Computed values

We ran DFT (PBEsol) on a neutral Cu vacancy (10-fold site) in LaNiCu2 (R3m) (32-atom cell, from the pure elements) and found that its defect formation energy is 0.81 eV. We ran r2SCAN+SOC on the Ta_Zr defect (site 4 of 6) in zirconium iridium antimonide Zr₁₀IrSb₅ (C2) (substituted fraction x = 1/20) (remark: doubtful: it includes the strain energy of another functional's geometry) and found that its substitution energy is 1.35 eV. We ran HSE06 hybrid DFT on SnSi₈C (Cm) and found that its volume is 19.0 Å³/atom. We ran r2SCAN+rVV10 on the Zn_Be× defect in beryllium zinc selenide BeZnSe₂ (Pmc2₁) (cell size N_atoms = 32) and found that its calculated widest gap near the Fermi level is 2.859 eV and its calculated gap between filled and empty levels is 2.859 eV. When the Ag_Sc× defect in cesium scandium silver fluoride Cs₂ScAgF₆ (Fm3̄m) (40-site supercell, all Δμ = 0 relative to the elemental phases) is calculated with MS0 (remark: doubtful: it includes the strain energy of another functional's geometry), the defect formation energy is 10.86 eV. We ran r2SCAN+rVV10 on the Hg_In defect in ordered In₀.₅Ga₀.₅Se (Pmma) (substituted fraction x = 1/8) (remark: doubtful: the moment doesn't fit the electron count, so bands are partly filled on this k-mesh) and found that its calculated widest gap near the Fermi level is 0.644 eV and its calculated gap between filled and empty levels is 0.000 eV. When La3ScO6 (Amm2) is calculated with HSE12s+SOC, the calculated smallest direct gap is 5.410 eV. When ZrTi₂Nb₆ intermetallic (C2/m) is calculated with HSE12s+SOC, the calculated band gap is 0.00 eV. We ran HSEsol on the barium iridate (101̄0) surface (P6₃mc) (thickness t = 19.8 Å) (remark: doubtful: it includes the strain energy of another functional's geometry) and found that its surface energy is 0.47 J/m2. When the (110) surface plane of AgIn₂Sn₂ intermetallic (I4mm) (thickness t = 11.5 Å) is calculated with DFT (PBEsol) (remark: doubtful: the cells may differ in a second way, such as a distortion that only some of them made, so their differences needn't come from the stated change), the surface energy is 0.51 J/m2. We ran DFT (PBEsol) on the Au_La× defect (17-fold site) in La₃Au₈In₃ intermetallic (P1̄) (cell size N_atoms = 28) and found that its density of states within about 0.4 eV of the Fermi level is 0.483 states/eV per atom. When a (010)-oriented film of ScZrZn₃ intermetallic (around 13 Å in thickness, indices relative to the ordered structure's axes, outermost Sc exchanged for Mg) is calculated with WC, the density of states within about 0.2 eV of the Fermi level is 0.621 states/eV per atom. When the Co_Rh defect (9-fold site) in Rh₂Al₅ intermetallic (P6₃/mmc) (substituted fraction x = 1/8) is calculated with AM05, the density of states within about 0.4 eV of the Fermi level is 0.193 states/eV per atom. When the Ti_Mo× defect (site 1 of 2) in tungsten titanium molybdenum telluride WTiMo₂Te₈ (P1) (cell size N_atoms = 24) is calculated with HSE03, the density of states within about 0.4 eV of the Fermi level is 0.480 states/eV per atom. We ran HSE06 hybrid DFT on Na2LaYSe4 (P2/m) and found that its calculated widest gap near the Fermi level is 2.817 eV and its calculated gap between filled and empty levels is 2.817 eV. We ran r2SCAN meta-GGA on the (112̄0) surface plane of Co₄NiCu₂ intermetallic (R3m) (thickness t = 4.9 Å) and found that its surface energy is 2.32 J/m2. We ran HSE06 hybrid DFT on the cesium lithium manganese hydride Cs₂LiMnH₆ (P3̄m1) and found that its calculated gap between filled and empty levels is 2.667 eV and its largest spin moment on one atom is 1.635 μB. We ran HISS on the (010) surface plane of potassium silver vanadium sulfide K₂AgVS₄ (Fddd) (thickness t = 12.8 Å) and found that its ionization energy is 5.68 eV. When the (100) surface plane of yttrium ruthenium silicide YRuSi (P4/nmm) (thickness t = 14.6 Å) is calculated with PET-OMAD-S (machine-learned potential), the surface energy is 1.74 J/m2. We ran r2SCAN+rVV10 on the Ga_Bi defect (site 1 of 2) in bismuth tantalate (P1̄) (substituted fraction x = 1/4) and found that its substitution energy is -0.74 eV. When a neutral Nb vacancy (site 1 of 3) in Ta2Nb5 (I4/mmm) (35-atom cell) is calculated with r2SCAN meta-GGA, the density of states within about 0.4 eV of the Fermi level is 1.312 states/eV per atom. We ran DFT-LDA on MgBa₂B₂S₆ (C2/m) and found that its mean electron mass is 0.68 m_e. When ordered CsFe₂Sb₁.₅P₀.₅ (Amm2) is calculated with WC (remark: doubtful: it includes the strain energy of another functional's geometry), the energy of mixing from CsFe2P2 and CsFe2Sb2 in the I4/mmm structure is 73.20 meV/atom. We ran DFT (PBEsol) on the Ce_Sr defect in strontium metasilicate (Pm3̄m) (substituted fraction x = 1/8) and found that its lattice constant a is 3.680 Å, its mean distance from the doped site to its 12 nearest neighbours is 2.578 Å and its change in volume per atom is 2.291 %.